Simulation summary

[PW91] Hf2TiN3 (space group I4/mmm): density of states N(E) averaged over approximately EF ± 0.4 eV = 0.355 states/eV per atom
[DFT-LDA] Al4AsP3 (space group P-43m, cubic): theoretical width of the largest electronic gap close to EF = 1.256 eV, theoretical energy of the lowest unoccupied state relative to the highest occupied state = 1.256 eV